Relaxed structures from a DFT study of these cases:
- C on O's site with added H near the interface of amorphous SiO2 on amorphous InGaZnO4
- C on O's site near the interface of amorphous SiO2 on amorphous InGaZnO4

They can include metastable forms and reference structures, such as a clean host or a free molecule. Learned potentials proposed many of the starting structures, and made any amorphous part.

A periodic cell (CGa20HIn20O149Si35Zn20, charge +1), relaxed in HSE06:
246
Lattice="11 0 0 0 11 0 0 0 26.3236" pbc="T T T"
Si 9.424 10.264 0.034
O 7.806 10.332 0.212
O 4.619 10.451 0.197
O 9.999 0.742 0.418
O 6.67 1.923 0.414
Zn 0.505 5.757 0.362
O 1.619 7.444 0.513
Zn 8.691 2.193 0.591
O 1.862 2.392 0.563
O 4.487 3.587 0.583
Ga 6.237 0.174 0.735
O 1.958 10.35 0.728
In 5.101 5.616 0.945
O 9.668 5.972 0.964
O 10.28 9.268 1.01
C 6.934 7.889 1.21
In 0.79 0.857 1.546
In 9.044 7.748 1.708
H 6.704 8.847 1.676
Zn 2.604 3.645 1.856
Ga 1.075 8.767 1.85
O 6.356 6.859 2.017
O 8.903 3.365 2.108
O 0.967 4.751 2.052
O 6.111 10.824 2.524
O 4.022 5.437 2.695
Zn 4.526 9.578 2.677
Ga 10.548 3.741 2.81
O 2.736 8.636 2.828
O 10.981 7.596 3.029
O 0.311 2.087 3.122
O 0.658 10.358 3.105
O 5.843 2.853 3.254
O 3.594 0.116 3.499
Zn 7.752 2.831 3.538
O 8.348 8.806 3.458
O 3.047 3.075 3.677
Zn 3.608 7.103 3.737
Ga 4.605 4.072 3.78
Zn 0.806 5.944 3.751
Zn 7.658 10.504 3.765
Zn 6.81 7.531 3.908
Ga 2.21 10.129 4.111
In 5.243 1.078 4.168
O 8.568 1.144 4.175
O 5.103 8.319 4.242
O 10.437 4.626 4.436
In 10.624 0.756 4.633
In 9.853 8.194 4.765
O 8.224 6.749 4.913
O 2.339 6.236 4.958
Ga 2.603 2.247 5.245
O 1.667 0.696 5.412
O 6.484 10.882 5.365
O 7.281 3.27 5.54
O 4.801 4.75 5.489
O 2.184 9.129 5.62
O 9.977 10.039 5.668
O 4.347 1.999 5.891
In 8.127 5.085 5.932
Zn 5.37 9.23 5.99
Zn 10.894 3.823 6.163
O 0.033 7.178 6.176
In 7.996 1.297 6.329
O 10.127 2.011 6.281
Ga 3.153 5.071 6.325
O 1.926 3.605 6.396
Ga 1.821 7.569 6.442
Ga 5.585 3.487 6.73
O 6.38 7.991 7.193
O 4.226 10.175 7.215
O 9.638 4.981 7.327
In 2.1 10.507 7.263
O 2.918 6.472 7.442
O 6.222 1.874 7.562
Zn 10.023 9.976 7.592
Ga 4.674 0.858 7.723
O 6.751 4.884 7.666
Ga 10.236 6.721 7.773
O 8.023 10.761 7.931
O 4.091 3.977 7.956
Ga 7.553 8.967 8.15
O 2.91 1.269 8.218
O 9.266 8.226 8.163
Zn 10.514 1.772 8.26
O 1.599 8.655 8.258
O 0.375 0.053 8.369
O 8.621 2.263 8.457
Ga 2.5 3.033 8.453
Zn 5.845 6.673 8.536
Ga 7.907 3.925 8.819
O 0.683 3.261 8.862
O 0.454 6.195 9.015
Ga 7.151 1.141 9.258
In 2.403 7.019 9.438
O 5.327 0.457 9.515
O 4.436 7.638 9.579
Ga 10.831 4.63 9.749
Zn 4.913 3.977 9.918
O 6.999 8.911 9.903
O 6.663 3.106 9.954
O 8.987 4.91 9.956
Zn 0.976 9.589 9.973
In 4.951 9.528 10.123
O 3.211 2.97 10.294
O 6.308 5.978 10.474
O 3.503 5.53 10.603
O 2.974 10.114 10.837
O 10.412 10.313 10.841
O 7.798 0.583 10.909
In 3.054 1.108 11.065
O 1.476 7.995 11.172
In 8.513 9.554 11.154
Ga 7.969 5.79 11.301
O 9.742 2.495 11.445
O 0.558 4.915 11.42
Ga 4.809 6.622 11.397
Zn 2.399 4.239 11.556
O 8.989 7.254 11.739
Ga 10.569 0.887 11.832
In 7.699 2.515 11.82
O 1.253 1.611 12.016
O 4.835 8.42 12.111
O 5.691 2.445 12.374
In 0.228 6.85 12.402
O 7.63 4.528 12.593
Zn 10.505 3.801 12.656
In 2.728 8.886 12.812
O 7.657 9.413 13.044
O 3.582 1.1 13.115
O 4.625 5.635 13.115
O 9.942 0 13.385
O 2.256 6.808 13.433
O 2.505 4.122 13.495
O 5.917 0.062 13.622
Si 5.106 1.473 13.563
Ga 5.813 9.111 13.624
O 10.206 5.481 13.663
Zn 8.583 7.788 13.681
O 10.475 8.352 13.688
O 1.401 10.138 13.784
Zn 7.903 0.156 13.923
Si 3.174 5.561 13.94
In 1.899 2.041 14.045
In 6.024 4.127 13.951
O 8.231 2.049 14.067
Si 10.864 9.857 14.136
O 10.861 2.658 14.176
O 6.636 7.619 14.449
O 4.119 9.135 14.55
O 5.168 2.448 14.819
Si 9.482 2.504 15.018
Si 9.785 5.402 15.219
O 3.483 5.594 15.52
O 8.683 6.597 15.464
O 9.118 3.983 15.581
O 6.426 5.183 15.593
Si 7.024 6.63 15.682
O 10.352 9.975 15.684
O 2.125 1.951 16.007
O 0.098 5.648 16.098
Si 4.097 9.624 16.113
O 9.76 1.489 16.236
O 5.417 10.542 16.28
O 2.784 10.447 16.504
O 7.906 10.751 16.452
Si 9.52 10.95 16.657
Si 3.616 5.065 17.049
O 4.392 3.674 17.095
O 6.689 7.311 17.098
O 4.279 8.402 17.132
Si 2.504 0.921 17.15
Si 6.526 0.142 17.267
O 6.324 1.733 17.456
O 2.109 4.933 17.641
Si 0.597 5.49 17.614
Si 5.297 7.428 17.918
O 3.811 1.341 18.025
Si 4.963 2.471 17.978
O 4.482 6.048 18.004
O 1.31 0.787 18.218
O 0.546 6.981 18.243
O 9.942 10.665 18.175
O 10.588 4.521 18.427
O 6.497 10.452 18.727
Si 10.942 0.635 19.014
O 10.127 2.014 19.14
O 5.765 8.009 19.36
O 5.311 3.052 19.455
O 2.575 8.059 19.579
Si 10.316 3.512 19.657
Si 1.112 7.374 19.688
Si 5.866 9.546 19.9
O 4.33 9.905 20.277
O 3.072 4.067 20.394
O 0.141 8.418 20.441
O 0.257 0.042 20.468
O 8.998 3.92 20.508
O 0.591 3.508 20.643
O 1.246 6.028 20.555
Si 4.637 3.838 20.676
Si 3.312 8.785 20.828
O 5.272 5.316 20.909
Si 1.702 4.575 21.051
Si 0.607 9.717 21.297
O 6.685 9.728 21.267
O 4.012 7.622 21.726
O 2.175 9.562 21.668
O 4.794 2.973 22.034
Si 8.698 3.954 22.09
Si 4.98 6.381 22.088
O 7.361 3.149 22.487
O 6.397 6.99 22.525
O 1.842 4.691 22.649
O 8.565 5.496 22.557
O 10.839 9.795 22.69
O 6.043 0.84 22.794
O 8.832 8.112 22.83
Si 6.758 10.395 22.752
O 9.969 3.371 22.895
Si 5.992 2.431 22.963
O 8.345 10.686 22.974
Si 7.889 6.838 23.099
O 4.293 5.533 23.319
Si 9.412 9.541 23.335
Si 2.838 5.032 23.85
O 6.164 9.46 23.911
Si 10.439 3.41 24.437
O 5.658 2.805 24.509
O 0.621 2.309 24.603
O 2.863 3.662 24.747
O 2.289 6.313 24.701
O 7.719 6.726 24.714
O 9.68 9.601 24.92
O 2.843 0.86 25.042
O 10.807 4.878 25.031
O 2.911 9.044 25.078
Si 2.1 2.313 25.271
O 9.046 3.137 25.282
In 6.338 8.293 25.512
Si 2.783 7.525 25.674
In 8.627 5.173 25.77
Si 3.102 10.467 25.884
Si 5.82 3.166 26.07
O 4.306 7.142 26.131
O 6.682 4.552 26.272

A periodic cell (CGa20HIn20O149Si35Zn20, net moment 1 μB), relaxed in HSE06:
246
Lattice="11 0 0 0 11 0 0 0 26.3236" pbc="T T T"
O 4.752 10.326 0.029
Si 9.31 10.073 0.077
O 7.611 9.937 0.171
O 9.708 0.554 0.392
O 6.725 1.886 0.388
O 4.672 3.756 0.524
Zn 0.526 5.792 0.541
O 1.597 7.514 0.514
Zn 8.836 2.173 0.596
Ga 6.279 0.151 0.717
O 2.166 2.548 0.735
In 5.376 5.763 0.844
O 2.128 10.48 0.822
O 9.657 5.996 1.001
O 10.073 9.076 1.131
C 6.726 7.437 1.357
Ga 0.957 8.784 1.893
Zn 2.975 3.918 2.019
In 8.828 7.588 1.954
In 1.895 1.052 2.207
O 9.044 3.243 2.184
O 1.068 4.767 2.213
H 6.216 7.956 2.178
O 6.048 10.808 2.485
O 4.298 5.415 2.655
Zn 4.571 9.458 2.759
Ga 10.678 3.658 2.862
O 2.692 8.51 2.859
O 10.924 7.541 3.092
O 0.737 10.304 3.132
O 5.998 2.886 3.194
O 0.429 2.051 3.313
O 3.491 10.99 3.359
Zn 7.858 2.53 3.49
O 3.127 2.564 3.452
Zn 3.664 7.019 3.729
Ga 5.547 4.56 3.794
O 8.221 8.622 3.751
Zn 0.784 5.956 3.906
Zn 7.407 10.338 3.883
In 5.034 1.251 4.014
O 7.004 5.663 3.978
Ga 2.216 9.908 4.185
O 8.555 0.879 4.27
O 5.136 8.246 4.257
O 10.341 4.571 4.497
In 10.639 0.665 4.667
In 9.974 8.237 4.845
O 2.414 6.186 4.929
Zn 6.866 7.46 4.887
Ga 2.566 2.249 5.187
O 6.13 10.925 5.266
O 1.748 0.607 5.401
In 8.399 4.98 5.411
O 4.751 4.614 5.457
O 7.294 3.196 5.6
O 2.651 9.059 5.719
O 10.65 9.893 5.772
O 4.267 1.935 5.913
O 8.624 6.983 5.887
Zn 5.036 9.348 5.974
O 0.208 7.048 6.116
O 10.121 1.906 6.319
O 1.866 3.609 6.252
Zn 10.875 3.701 6.325
Ga 3.143 5.025 6.279
In 7.941 1.303 6.381
Ga 1.905 7.577 6.527
Ga 5.63 3.549 6.74
O 6.236 7.985 6.95
O 9.459 4.809 7.302
In 1.982 10.528 7.259
O 3.005 6.42 7.448
O 8.191 10.528 7.406
Ga 10.008 6.663 7.51
Ga 4.503 1.002 7.646
O 6.129 1.865 7.617
Zn 10.051 9.872 7.634
O 4.245 10.184 7.574
O 6.591 4.935 7.676
O 3.994 3.931 7.908
Ga 7.535 8.88 7.884
O 2.743 1.303 8.161
O 1.595 8.662 8.19
O 9.226 8.169 8.281
Zn 10.372 1.706 8.353
O 8.484 2.252 8.449
Zn 5.696 6.652 8.379
O 0.322 0.031 8.482
Ga 2.401 3.058 8.47
Ga 7.962 4.053 8.607
O 0.572 3.295 8.75
O 0.364 6.203 8.788
Ga 6.79 1.515 9.415
In 2.294 7.001 9.403
O 4.361 7.664 9.497
O 6.846 9.165 9.584
O 5.017 0.743 9.685
Ga 10.783 4.718 9.656
In 4.746 9.648 9.706
Zn 4.83 4.12 9.828
O 6.623 3.334 9.935
O 8.95 4.908 9.932
Zn 0.928 9.673 10.004
O 3.126 3.041 10.261
O 6.3 6.156 10.431
O 3.492 5.588 10.568
O 2.86 10.145 10.75
O 7.663 0.744 10.831
In 8.342 9.71 10.896
O 10.302 10.358 10.865
In 3.163 1.143 11.012
O 1.394 8.015 11.101
Ga 7.936 5.853 11.22
O 0.536 4.991 11.324
Ga 4.786 6.756 11.313
O 9.78 2.514 11.445
Zn 2.371 4.309 11.524
O 8.986 7.282 11.675
In 7.754 2.67 11.817
Ga 10.594 0.904 11.861
O 1.293 1.593 11.998
O 4.753 8.501 12.064
O 5.738 2.506 12.355
In 0.136 6.92 12.351
Zn 10.58 3.848 12.619
O 7.608 4.645 12.574
In 2.704 8.925 12.732
O 7.574 9.498 12.806
O 3.625 1.149 13.076
O 4.576 5.721 13.07
O 9.941 0.051 13.428
O 2.201 6.87 13.387
Si 5.137 1.552 13.547
O 2.468 4.183 13.456
Zn 8.516 7.915 13.528
Ga 5.762 9.209 13.528
O 5.942 0.143 13.676
O 10.252 5.505 13.653
O 10.408 8.392 13.703
Zn 7.922 0.208 13.756
O 1.379 10.133 13.763
In 5.971 4.24 13.886
Si 3.13 5.634 13.893
In 1.925 2.075 14.001
O 8.246 2.104 14.007
O 10.877 2.696 14.151
Si 10.847 9.879 14.155
O 6.678 7.787 14.409
O 4.095 9.23 14.516
O 5.141 2.559 14.78
Si 9.485 2.552 14.976
Si 9.77 5.457 15.193
O 8.669 6.648 15.416
O 9.106 4.029 15.538
O 6.366 5.325 15.513
O 3.429 5.649 15.481
Si 7.024 6.745 15.619
O 10.373 10.024 15.715
O 2.123 2.007 15.971
O 0.045 5.693 16.137
Si 4.071 9.696 16.081
O 9.737 1.548 16.212
O 5.393 10.598 16.289
O 2.762 10.518 16.516
O 7.907 10.781 16.478
Si 9.514 0.012 16.657
Si 3.6 5.124 17.006
O 6.67 7.407 17.045
Si 2.484 1.002 17.142
O 4.396 3.744 17.059
O 4.236 8.455 17.085
Si 6.521 0.195 17.252
O 6.318 1.791 17.405
O 2.103 4.966 17.624
Si 0.588 5.521 17.632
Si 4.967 2.536 17.935
Si 5.275 7.499 17.862
O 3.796 1.426 18.011
O 4.468 6.114 17.955
O 1.283 0.927 18.219
O 9.938 10.766 18.184
O 0.569 7.006 18.282
O 10.604 4.555 18.487
O 6.476 10.539 18.73
Si 10.935 0.712 19.046
O 10.095 2.074 19.275
O 5.742 8.077 19.309
O 5.357 3.113 19.404
O 2.605 8.108 19.605
Si 1.157 7.391 19.719
Si 10.353 3.582 19.751
Si 5.874 9.598 19.885
O 4.352 9.961 20.321
O 3.13 4.032 20.433
O 0.286 0.042 20.463
O 0.173 8.411 20.491
O 1.34 6.039 20.57
O 0.665 3.524 20.678
Si 4.709 3.862 20.658
O 9.12 4.105 20.683
O 5.277 5.367 20.872
Si 3.34 8.83 20.859
Si 1.778 4.586 21.086
O 6.737 9.742 21.232
Si 0.62 9.732 21.326
O 4.065 7.669 21.742
O 2.191 9.589 21.703
O 4.968 3.006 22.001
Si 5.017 6.409 22.076
Si 8.828 3.956 22.266
O 7.542 3.028 22.52
O 6.476 6.949 22.466
O 1.916 4.72 22.681
O 10.839 9.808 22.716
Si 6.767 10.355 22.744
O 6.086 0.818 22.804
O 8.903 8.028 22.826
Si 6.112 2.411 22.96
O 10.155 3.402 22.996
O 8.552 5.402 22.995
O 8.346 10.598 23.055
Si 7.874 6.863 23.221
O 4.356 5.574 23.324
Si 9.436 9.465 23.385
O 6.107 9.379 23.824
Si 2.901 5.092 23.885
O 5.765 2.827 24.487
Si 10.585 3.45 24.561
O 2.338 6.399 24.68
O 0.751 2.365 24.822
O 2.95 3.752 24.806
O 7.623 6.917 24.836
O 9.671 9.41 24.971
O 2.998 0.968 25.135
O 10.933 4.941 25.128
O 2.811 9.142 25.061
O 9.17 3.194 25.339
Si 2.252 2.409 25.441
In 6.197 8.424 25.584
In 8.747 5.273 25.681
Si 2.75 7.623 25.664
Si 3.158 10.518 25.892
Si 5.967 3.195 26.044
O 4.312 7.305 26.096
O 6.896 4.529 26.225

A periodic cell (CGa20HIn20O149Si35Zn20, net moment 1 μB), relaxed in HSE06:
246
Lattice="11 0 0 0 11 0 0 0 26.3236" pbc="T T T"
Si 9.291 9.908 0.033
O 4.605 2.969 0.078
O 7.615 9.775 0.076
O 9.818 0.374 0.209
C 5.019 7.33 0.322
O 6.973 1.677 0.377
In 4.848 5.154 0.373
Zn 9.047 2.012 0.534
O 1.18 7.785 0.524
Zn 0.265 5.954 0.671
O 3.772 7.93 0.656
Ga 6.332 10.991 0.682
O 2.267 2.815 1.013
O 9.355 5.913 1.093
O 2.889 10.797 1.089
H 5.644 7.422 1.223
O 9.824 8.99 1.268
In 8.449 7.49 2.02
O 8.922 3.117 2.114
Ga 0.543 8.7 2.132
In 1.916 1.165 2.313
O 0.742 4.881 2.302
Zn 4.067 9.528 2.446
O 5.791 10.666 2.377
Zn 2.534 4.133 2.543
O 4.178 5.232 2.461
Ga 10.452 3.662 2.896
O 2.281 8.474 2.991
O 5.827 2.801 3.125
O 0.589 10.402 3.074
O 10.572 7.477 3.22
O 0.316 2.094 3.329
Zn 7.679 2.412 3.349
O 3.328 10.947 3.637
O 2.985 2.577 3.651
Ga 5.38 4.497 3.708
Zn 3.451 7.011 3.669
O 7.888 8.529 3.821
Zn 7.12 10.264 3.808
O 6.821 5.605 3.989
In 4.887 1.224 4.07
Zn 0.459 5.962 4.118
O 8.369 0.777 4.169
O 4.864 8.222 4.181
Ga 1.957 9.898 4.284
In 10.449 0.646 4.598
O 10.079 4.488 4.56
O 2.301 5.834 4.647
Zn 6.538 7.376 4.856
In 9.633 8.204 4.936
Ga 2.416 2.158 5.343
O 5.991 10.901 5.279
O 4.616 4.542 5.412
O 1.515 0.572 5.506
In 8.135 4.893 5.484
O 7.082 3.084 5.569
O 10.508 9.835 5.701
O 2.445 9.011 5.789
Zn 4.816 9.304 5.899
O 4.135 1.875 6.006
O 8.447 6.876 5.989
O 0.07 6.965 6.07
Ga 2.985 4.991 6.175
In 7.752 1.208 6.318
O 9.919 1.82 6.289
Zn 10.693 3.607 6.316
O 1.714 3.548 6.372
Ga 5.46 3.471 6.723
Ga 1.656 7.62 6.667
O 6.077 7.942 6.905
O 9.324 4.714 7.325
O 2.804 6.378 7.346
O 8.066 10.447 7.341
In 1.878 10.505 7.337
Ga 9.847 6.571 7.498
O 6.016 1.8 7.641
O 6.501 4.87 7.613
Zn 9.926 9.853 7.588
O 4.111 10.119 7.58
Ga 4.402 0.927 7.715
Ga 7.412 8.805 7.838
O 3.892 3.918 7.911
O 2.639 1.262 8.235
O 9.127 8.129 8.247
Zn 10.23 1.654 8.345
Zn 5.608 6.571 8.327
O 1.448 8.622 8.274
Ga 2.277 3.042 8.438
O 8.363 2.19 8.458
O 0.178 10.979 8.487
Ga 7.849 3.991 8.606
O 0.445 3.213 8.789
O 0.255 6.141 8.753
Ga 6.698 1.477 9.41
In 2.203 6.903 9.407
O 4.264 7.575 9.434
Ga 10.678 4.661 9.648
O 6.762 9.118 9.555
O 4.926 0.665 9.703
In 4.66 9.558 9.715
Zn 4.717 4.042 9.812
O 6.517 3.299 9.928
O 8.852 4.849 9.927
Zn 0.801 9.6 10.036
O 3.021 2.998 10.243
O 6.255 6.133 10.402
O 3.407 5.531 10.566
O 2.763 10.082 10.735
O 7.575 0.711 10.819
In 8.247 9.703 10.869
O 10.215 10.316 10.906
In 3.054 1.089 10.969
O 1.324 7.948 11.094
Ga 7.873 5.809 11.217
O 0.452 4.955 11.308
Ga 4.73 6.69 11.276
O 9.713 2.466 11.461
Zn 2.272 4.242 11.514
O 8.955 7.209 11.688
In 7.696 2.619 11.813
Ga 10.526 0.863 11.896
O 1.224 1.55 12.003
O 4.716 8.464 11.98
O 5.679 2.485 12.333
In 0.084 6.877 12.365
Zn 10.509 3.821 12.617
O 7.575 4.594 12.57
In 2.658 8.885 12.694
O 7.554 9.473 12.803
O 3.566 1.103 13.033
O 4.546 5.673 13.022
O 2.433 4.138 13.439
O 2.178 6.833 13.36
Ga 5.741 9.162 13.448
O 9.897 0.019 13.479
Si 5.078 1.5 13.5
Zn 8.491 7.887 13.508
O 5.905 0.106 13.606
O 10.3 5.466 13.711
O 10.379 8.363 13.732
O 1.35 10.099 13.738
Si 3.103 5.592 13.847
Zn 7.878 0.169 13.868
In 5.921 4.175 13.861
In 1.886 2.029 13.999
O 8.211 2.091 14.042
O 10.845 2.674 14.137
Si 10.831 9.849 14.173
O 6.625 7.706 14.328
O 4.08 9.187 14.435
O 5.08 2.486 14.75
Si 9.466 2.55 14.985
Si 9.775 5.452 15.236
O 3.431 5.61 15.427
O 8.644 6.627 15.374
O 6.358 5.256 15.474
Si 6.997 6.686 15.547
O 9.115 4.022 15.573
O 10.434 10.025 15.756
O 2.029 1.935 15.982
Si 4.077 9.65 15.998
O 9.767 1.572 16.233
O 10.99 5.739 16.247
O 5.404 10.553 16.197
O 7.932 10.82 16.29
O 2.78 10.473 16.442
Si 9.535 0.033 16.635
Si 3.614 5.052 16.934
O 4.428 3.687 16.973
O 6.65 7.357 16.965
O 4.232 8.402 16.989
Si 6.548 0.166 17.124
Si 2.461 0.921 17.122
O 6.301 1.74 17.384
O 2.129 4.817 17.544
Si 0.661 5.47 17.676
Si 5.255 7.442 17.776
Si 4.945 2.494 17.896
O 4.441 6.064 17.891
O 3.771 1.39 17.974
O 1.307 0.711 18.237
O 9.843 10.817 18.196
O 0.818 6.919 18.38
O 6.641 10.425 18.544
O 10.714 4.515 18.577
Si 10.962 0.591 19.091
O 5.75 8.015 19.208
O 5.285 3.133 19.349
O 10.339 2.036 19.441
O 2.843 8.223 19.56
Si 6.078 9.515 19.733
Si 1.529 7.298 19.762
Si 10.563 3.562 19.866
O 4.644 10.046 20.292
O 2.006 5.954 20.511
O 0.231 10.787 20.459
Si 4.896 3.846 20.724
O 0.508 8.161 20.666
O 0.862 3.639 20.805
O 9.337 4.06 20.813
O 5.145 5.45 20.77
Si 3.567 8.968 20.813
O 7.123 9.526 20.946
O 3.336 3.666 21.06
Si 2.04 4.571 21.326
Si 0.804 9.595 21.373
O 2.401 9.735 21.626
O 4.278 7.829 21.726
O 5.745 3.195 21.911
Si 5.135 6.495 21.999
O 6.441 0.682 22.263
O 6.679 6.815 22.297
Si 9.165 3.838 22.402
Si 7.085 10.207 22.423
O 8.16 2.625 22.687
Si 6.618 2.182 22.776
O 9.114 7.801 22.801
O 0.097 9.575 22.81
O 1.997 5.01 22.901
O 8.622 10.39 22.911
O 10.56 3.564 23.141
O 8.566 5.186 23.112
Si 8 6.71 23.19
O 4.467 5.812 23.341
Si 9.643 9.236 23.381
O 6.285 9.312 23.459
Si 3.011 5.547 24.023
O 6.117 2.294 24.304
Si 10.925 3.721 24.721
O 7.656 6.834 24.778
O 2.586 6.913 24.785
O 1.25 2.884 25.013
O 9.728 9.166 24.983
O 3.109 1.274 25.216
O 3.186 4.435 25.226
O 10.962 5.277 25.197
In 6.205 8.456 25.235
O 2.629 9.519 25.21
O 9.527 3.256 25.473
In 8.616 5.156 25.704
Si 2.739 2.799 25.773
Si 6.113 2.755 25.831
Si 2.482 8.064 25.915
O 4.991 10.477 25.862
Si 3.389 10.825 25.878
O 6.731 4.254 26.055

A periodic cell (CGa20HIn20O149Si35Zn20, charge -1), relaxed in HSE06:
246
Lattice="11 0 0 0 11 0 0 0 26.3236" pbc="T T T"
Si 9.364 10.17 0.099
O 4.664 10.425 0.117
O 7.693 10.174 0.161
O 9.917 0.61 0.423
O 6.721 1.927 0.424
O 1.452 7.531 0.482
Zn 8.84 2.121 0.565
O 4.649 3.754 0.582
Zn 0.471 5.801 0.58
Ga 6.241 0.19 0.723
O 2.101 2.538 0.733
O 2.036 10.467 0.824
In 5.367 5.817 0.905
O 9.617 5.964 1.119
C 6.643 7.513 1.182
O 10.018 9.097 1.157
In 8.677 7.61 1.884
H 6.125 8.119 1.935
Ga 0.889 8.783 1.876
Zn 2.996 3.891 1.98
In 1.837 1.039 2.198
O 9.044 3.213 2.157
O 1.058 4.75 2.219
O 6.027 10.826 2.498
O 4.252 5.388 2.706
Zn 4.534 9.442 2.653
O 2.664 8.492 2.83
Ga 10.661 3.653 2.858
O 10.938 7.544 3.104
O 0.702 10.299 3.15
O 5.987 2.869 3.228
O 3.462 10.963 3.344
O 0.428 2.064 3.363
O 3.117 2.536 3.435
Zn 7.841 2.497 3.436
Zn 3.644 7.015 3.711
O 8.181 8.595 3.741
Ga 5.512 4.542 3.805
Zn 0.788 5.954 3.867
Zn 7.382 10.32 3.859
In 5.002 1.221 3.999
O 6.97 5.635 4.016
O 8.536 0.865 4.247
O 5.103 8.266 4.241
Ga 2.203 9.865 4.154
O 10.317 4.565 4.497
In 10.615 0.638 4.663
Zn 6.829 7.445 4.839
In 9.947 8.202 4.818
O 2.393 6.189 4.944
Ga 2.526 2.226 5.156
O 6.142 10.934 5.283
O 1.714 0.59 5.41
In 8.38 4.965 5.408
O 4.725 4.587 5.477
O 7.272 3.187 5.646
O 2.603 9.045 5.715
O 10.571 9.871 5.77
O 4.224 1.898 5.902
O 8.602 6.97 5.899
Zn 5.031 9.341 5.946
O 0.181 7.045 6.134
O 1.84 3.583 6.245
O 10.082 1.886 6.314
Zn 10.847 3.677 6.291
Ga 3.113 4.998 6.274
In 7.891 1.265 6.351
Ga 1.89 7.545 6.511
Ga 5.621 3.535 6.746
O 6.209 7.969 6.945
In 1.952 10.507 7.244
O 9.437 4.789 7.313
O 2.981 6.389 7.454
Ga 9.977 6.653 7.507
O 8.148 10.529 7.456
Ga 4.474 0.981 7.612
O 6.093 1.848 7.624
Zn 10.013 9.858 7.629
O 4.235 10.16 7.556
O 6.558 4.919 7.712
O 3.967 3.898 7.916
Ga 7.51 8.857 7.875
O 2.729 1.261 8.191
O 1.597 8.645 8.205
Zn 10.344 1.685 8.328
O 9.198 8.155 8.3
Zn 5.676 6.633 8.367
O 0.295 0.008 8.473
O 8.459 2.227 8.454
Ga 2.384 3.021 8.475
Ga 7.953 4.028 8.6
O 0.558 3.263 8.757
O 0.335 6.191 8.801
Ga 6.78 1.484 9.403
In 2.282 6.969 9.399
O 4.353 7.632 9.5
Ga 10.773 4.691 9.649
O 6.824 9.122 9.584
O 5.011 0.707 9.698
In 4.729 9.621 9.673
Zn 4.82 4.09 9.812
O 6.61 3.301 9.945
O 8.941 4.855 9.948
Zn 0.925 9.633 9.983
O 3.118 3.011 10.269
O 6.302 6.131 10.446
O 3.487 5.561 10.574
O 7.66 0.715 10.827
O 2.858 10.107 10.756
In 8.336 9.686 10.861
O 10.304 10.312 10.865
In 3.176 1.106 11.003
O 1.396 7.979 11.107
Ga 7.934 5.817 11.224
O 0.534 4.952 11.322
Ga 4.785 6.726 11.312
O 9.785 2.469 11.454
Zn 2.372 4.279 11.529
O 9 7.233 11.678
In 7.757 2.648 11.795
Ga 10.606 0.861 11.852
O 1.304 1.546 12.001
O 4.752 8.459 12.079
In 0.14 6.877 12.344
O 5.753 2.477 12.372
Zn 10.584 3.806 12.618
O 7.62 4.61 12.585
In 2.709 8.89 12.725
O 7.579 9.465 12.782
O 3.64 1.116 13.077
O 4.586 5.683 13.076
O 9.957 0.012 13.425
O 2.211 6.836 13.394
O 2.476 4.151 13.463
Zn 8.526 7.889 13.511
Ga 5.776 9.174 13.522
Si 5.149 1.518 13.557
O 5.958 0.11 13.681
Zn 7.937 0.185 13.71
O 10.27 5.462 13.66
O 10.416 8.351 13.698
O 1.391 10.087 13.776
In 5.981 4.204 13.89
Si 3.142 5.602 13.899
In 1.94 2.04 13.998
O 8.263 2.071 14.013
O 10.895 2.659 14.154
Si 10.855 9.837 14.152
O 6.709 7.761 14.413
O 4.127 9.198 14.53
O 5.15 2.522 14.793
Si 9.505 2.511 14.98
Si 9.793 5.419 15.2
O 8.692 6.606 15.428
O 6.381 5.299 15.512
O 3.446 5.624 15.488
O 9.136 3.987 15.552
Si 7.049 6.714 15.622
O 10.368 9.973 15.708
O 2.151 1.984 15.97
O 0.071 5.671 16.138
Si 4.11 9.676 16.089
O 9.765 1.5 16.211
O 5.42 10.594 16.308
O 2.798 10.496 16.509
O 7.924 10.758 16.522
Si 9.533 10.967 16.662
Si 3.624 5.111 17.017
O 6.7 7.378 17.049
Si 2.522 0.978 17.137
O 4.417 3.73 17.073
O 4.276 8.444 17.105
Si 6.54 0.184 17.284
O 6.342 1.783 17.443
O 2.127 4.964 17.637
Si 0.605 5.502 17.638
Si 5.312 7.482 17.877
O 3.823 1.412 18.018
Si 4.987 2.531 17.963
O 4.498 6.099 17.962
O 1.329 0.872 18.214
O 9.989 10.698 18.177
O 0.563 6.983 18.298
O 10.627 4.517 18.473
O 6.486 10.53 18.762
Si 10.978 0.659 19.03
O 10.14 2.022 19.211
O 5.786 8.058 19.321
O 5.354 3.121 19.431
O 2.603 8.057 19.628
Si 10.371 3.52 19.719
Si 1.143 7.365 19.743
Si 5.885 9.578 19.912
O 4.349 9.923 20.308
O 3.135 4.078 20.434
O 0.319 0.025 20.463
O 0.174 8.405 20.506
O 9.094 3.968 20.61
O 1.286 6.013 20.598
O 0.674 3.484 20.663
Si 4.708 3.873 20.691
O 5.315 5.358 20.938
Si 3.346 8.795 20.87
Si 1.763 4.565 21.101
Si 0.636 9.721 21.343
O 6.725 9.732 21.27
O 2.205 9.565 21.711
O 4.079 7.652 21.756
O 4.922 2.99 22.023
Si 5.027 6.401 22.144
Si 8.802 3.959 22.201
O 7.487 3.099 22.551
O 6.457 6.971 22.579
O 1.895 4.671 22.692
O 8.603 5.48 22.71
O 10.865 9.832 22.731
O 6.097 0.833 22.794
O 8.895 8.106 22.794
Si 6.797 10.38 22.771
Si 6.08 2.424 22.991
O 10.112 3.423 22.978
O 8.379 10.659 23.033
Si 7.943 6.867 23.178
O 4.314 5.566 23.357
Si 9.451 9.514 23.397
Si 2.846 5.106 23.912
O 6.178 9.426 23.894
O 5.701 2.789 24.52
Si 10.529 3.461 24.547
O 2.231 6.434 24.62
O 0.706 2.386 24.787
O 2.899 3.774 24.85
O 7.821 6.854 24.791
O 9.681 9.48 24.983
O 2.912 0.96 25.127
O 2.786 9.131 25.094
O 10.864 4.939 25.158
O 9.117 3.173 25.315
Si 2.192 2.409 25.439
In 6.392 8.435 25.614
Si 2.668 7.599 25.685
In 8.723 5.239 25.789
Si 3.098 10.519 25.914
Si 5.927 3.21 26.07
O 6.839 4.545 26.179
O 4.128 7.187 26.205
